First-principles data

monoclinic Ba₂HgSOBr₂ [Cm]
functional: HISS+SOC
calculated energy gap: 4.5 eV

orthorhombic ordered Ga₀.₅Al₀.₅BP₂ [Amm2], under biaxial strain of -2% in the (001) plane
functional: revM06
calculated energy gap: 2.4 eV

monoclinic InAl₇N₅AsP₂ [Pm], under uniaxial strain of +2% in the [010] direction
functional: evGW@r2SCAN
calculated energy gap: 1.1 eV

MnAlH6 [R-3]
functional: HSE06
remark: doubtful: it relaxed to a cell whose proportions differ from the given one's by over 8%
calculated energy gap: 0.0 eV

hexagonal Hf₂N₂Se [P6₃/mmc]
functional: HSE06
calculated energy gap: 1.5 eV

InP [P42/mnm]
functional: HSE06
calculated energy gap: 1.5 eV
expt.: InP (F-43m): band gap = 1.3 eV (p-type)

trigonal Al₂BP₃ [P3m1], uniaxially strained by +3% along [0001], zero transverse strain
functional: GW (G0W0@HSE06)
calculated energy gap: 1.9 eV

monoclinic MgPbSn₄Se₆ [P2/m]
functional: AM05
calculated energy gap: 0.0 eV

orthorhombic ordered CaMgAu₂Al₀.₅Ga₀.₅ [C222]
functional: HSEsol
calculated energy gap: 0.0 eV

MgCN2 [C2/m]
functional: PBE0
calculated energy gap: 5.8 eV

cubic Ta₃Te [Pm3̄n]
functional: HSE06
calculated energy gap: 0.0 eV

orthorhombic ZrPtGa₂ [Cmcm]
functional: HISS
calculated energy gap: 0.0 eV

SrAgSCl [P4/nmm], -1.2% uniaxial strain along [001]
functional: PBE0
calculated energy gap: 2.9 eV

tetragonal Ti₄Fe [I4/m], under biaxial strain of +1.6% in the (001) plane
functional: HSEsol
calculated energy gap: 0.0 eV

orthorhombic HfRhNiCu [Pmmm], under biaxial strain of +1.6% in the (001) plane
functional: LDA
calculated energy gap: 0.0 eV

cubic MgIrRhAl [F4̄3m]
functional: WC
calculated energy gap: 0.0 eV